Simulation summary

With r²SCAN+rVV10, we obtain for intermetallic V3Mo2Cr4 (#164) (+4.5% shear strain between [1-100] and [11-20]) a N(E) within ~0.2 eV of E_F of 0.551 states/eV per atom.